First-principles data

[harmonic phonons (r2SCAN, with PBEsol+U's Born charges)] monoclinic lithium copper tin oxide LiCuSnO4 (C2/m, monoclinic): r2SCAN frequency of the lowest optical mode at Γ (negative values denote imaginary frequencies) = 108 cm⁻¹, highest zone-centre mode frequency from r²SCAN, neglecting LO–TO splitting = 653 cm⁻¹, softest cell-doubling zone-boundary phonon in r2SCAN (imaginary frequencies given as negative) = 68 cm⁻¹, softest unstable phonon frequency calculated with the r2SCAN functional (negative, or 0 if there is none) = 0 cm⁻¹, highest lattice vibrational frequency from the r2SCAN meta-GGA = 666 cm⁻¹, phonon DOS centroid (r2SCAN) = 374 cm⁻¹
[r2SCAN, harmonic] tetragonal barium zirconium oxide Ba3Zr2O6 (I4/mmm, tetragonal): r2SCAN frequency of the lowest optical mode at Γ (negative values denote imaginary frequencies) = 61 cm⁻¹, highest zone-centre mode frequency from r²SCAN, neglecting LO–TO splitting = 531 cm⁻¹, softest cell-doubling zone-boundary phonon in r2SCAN (imaginary frequencies given as negative) = 36 cm⁻¹, softest unstable phonon frequency calculated with the r2SCAN functional (negative, or 0 if there is none) = 0 cm⁻¹, highest lattice vibrational frequency from the r2SCAN meta-GGA = 719 cm⁻¹, phonon DOS centroid (r2SCAN) = 242 cm⁻¹
[r2SCAN, harmonic] tetragonal Na2MgGeTe4 (I-42m, tetragonal): r2SCAN frequency of the lowest optical mode at Γ (negative values denote imaginary frequencies) = 52 cm⁻¹, highest zone-centre mode frequency from r²SCAN, neglecting LO–TO splitting = 268 cm⁻¹, softest cell-doubling zone-boundary phonon in r2SCAN (imaginary frequencies given as negative) = 26 cm⁻¹, softest unstable phonon frequency calculated with the r2SCAN functional (negative, or 0 if there is none) = 0 cm⁻¹, highest lattice vibrational frequency from the r2SCAN meta-GGA = 284 cm⁻¹, phonon DOS centroid (r2SCAN) = 114 cm⁻¹
[r2SCAN+rVV10, harmonic] cubic ordered Ga0.875Al0.125Bi (F-43m, cubic): r2SCAN frequency of the lowest optical mode at Γ (negative values denote imaginary frequencies) = 29 cm⁻¹, highest zone-centre mode frequency from r²SCAN, neglecting LO–TO splitting = 286 cm⁻¹, softest cell-doubling zone-boundary phonon in r2SCAN (imaginary frequencies given as negative) = 27 cm⁻¹, softest unstable phonon frequency calculated with the r2SCAN functional (negative, or 0 if there is none) = 0 cm⁻¹, highest lattice vibrational frequency from the r2SCAN meta-GGA = 287 cm⁻¹, phonon DOS centroid (r2SCAN) = 125 cm⁻¹
[r2SCAN, harmonic] Ca3BN3 (P4/mmm): r2SCAN frequency of the lowest optical mode at Γ (negative values denote imaginary frequencies) = 109 cm⁻¹, highest zone-centre mode frequency from r²SCAN, neglecting LO–TO splitting = 1723 cm⁻¹, softest cell-doubling zone-boundary phonon in r2SCAN (imaginary frequencies given as negative) = 25 cm⁻¹, softest unstable phonon frequency calculated with the r2SCAN functional (negative, or 0 if there is none) = 0 cm⁻¹, highest lattice vibrational frequency from the r2SCAN meta-GGA = 1774 cm⁻¹, phonon DOS centroid (r2SCAN) = 400 cm⁻¹
[r2SCAN, harmonic] monoclinic La8Zn7C8Bi (Cm, monoclinic): r2SCAN frequency of the lowest optical mode at Γ (negative values denote imaginary frequencies) = 58 cm⁻¹, highest zone-centre mode frequency from r²SCAN, neglecting LO–TO splitting = 1526 cm⁻¹, softest cell-doubling zone-boundary phonon in r2SCAN (imaginary frequencies given as negative) = 38 cm⁻¹, softest unstable phonon frequency calculated with the r2SCAN functional (negative, or 0 if there is none) = 0 cm⁻¹, highest lattice vibrational frequency from the r2SCAN meta-GGA = 1531 cm⁻¹, phonon DOS centroid (r2SCAN) = 247 cm⁻¹
[r2SCAN+rVV10, harmonic] orthorhombic Li2HfSe2S (Immm, orthorhombic): r2SCAN frequency of the lowest optical mode at Γ (negative values denote imaginary frequencies) = -10 cm⁻¹, highest zone-centre mode frequency from r²SCAN, neglecting LO–TO splitting = 356 cm⁻¹, softest cell-doubling zone-boundary phonon in r2SCAN (imaginary frequencies given as negative) = -13 cm⁻¹, softest unstable phonon frequency calculated with the r2SCAN functional (negative, or 0 if there is none) = -13 cm⁻¹, highest lattice vibrational frequency from the r2SCAN meta-GGA = 429 cm⁻¹
[r2SCAN, harmonic] orthorhombic ZnAl2GeN4 (Pmn2_1, orthorhombic): r2SCAN frequency of the lowest optical mode at Γ (negative values denote imaginary frequencies) = 141 cm⁻¹, highest zone-centre mode frequency from r²SCAN, neglecting LO–TO splitting = 793 cm⁻¹, softest cell-doubling zone-boundary phonon in r2SCAN (imaginary frequencies given as negative) = 117 cm⁻¹, softest unstable phonon frequency calculated with the r2SCAN functional (negative, or 0 if there is none) = 0 cm⁻¹, highest lattice vibrational frequency from the r2SCAN meta-GGA = 869 cm⁻¹, phonon DOS centroid (r2SCAN) = 473 cm⁻¹
[r2SCAN, harmonic] trigonal Zr3C2N (P-3m1, trigonal): r2SCAN frequency of the lowest optical mode at Γ (negative values denote imaginary frequencies) = 136 cm⁻¹, highest zone-centre mode frequency from r²SCAN, neglecting LO–TO splitting = 628 cm⁻¹, softest cell-doubling zone-boundary phonon in r2SCAN (imaginary frequencies given as negative) = 89 cm⁻¹, softest unstable phonon frequency calculated with the r2SCAN functional (negative, or 0 if there is none) = 0 cm⁻¹, highest lattice vibrational frequency from the r2SCAN meta-GGA = 664 cm⁻¹, phonon DOS centroid (r2SCAN) = 362 cm⁻¹
[harmonic phonons (r2SCAN, with PBEsol+U's Born charges)] orthorhombic yttrium iron aluminum oxide Y11FeAl20O48 (F222, orthorhombic): r2SCAN frequency of the lowest optical mode at Γ (negative values denote imaginary frequencies) = -100 cm⁻¹, highest zone-centre mode frequency from r²SCAN, neglecting LO–TO splitting = 875 cm⁻¹, softest cell-doubling zone-boundary phonon in r2SCAN (imaginary frequencies given as negative) = -98 cm⁻¹, softest unstable phonon frequency calculated with the r2SCAN functional (negative, or 0 if there is none) = -100 cm⁻¹, highest lattice vibrational frequency from the r2SCAN meta-GGA = 875 cm⁻¹
[r2SCAN, harmonic] tetragonal aluminum molybdenum oxide Al2MoO6 (P4_2/mnm, tetragonal): r2SCAN frequency of the lowest optical mode at Γ (negative values denote imaginary frequencies) = 87 cm⁻¹, highest zone-centre mode frequency from r²SCAN, neglecting LO–TO splitting = 873 cm⁻¹, softest cell-doubling zone-boundary phonon in r2SCAN (imaginary frequencies given as negative) = 72 cm⁻¹, softest unstable phonon frequency calculated with the r2SCAN functional (negative, or 0 if there is none) = 0 cm⁻¹, highest lattice vibrational frequency from the r2SCAN meta-GGA = 873 cm⁻¹, phonon DOS centroid (r2SCAN) = 446 cm⁻¹
[r2SCAN, harmonic] orthorhombic ordered PbZr0.4Ti0.6O3 (Pmm2, orthorhombic): r2SCAN frequency of the lowest optical mode at Γ (negative values denote imaginary frequencies) = 15 cm⁻¹, highest zone-centre mode frequency from r²SCAN, neglecting LO–TO splitting = 736 cm⁻¹, softest cell-doubling zone-boundary phonon in r2SCAN (imaginary frequencies given as negative) = -42 cm⁻¹, softest unstable phonon frequency calculated with the r2SCAN functional (negative, or 0 if there is none) = -42 cm⁻¹, highest lattice vibrational frequency from the r2SCAN meta-GGA = 866 cm⁻¹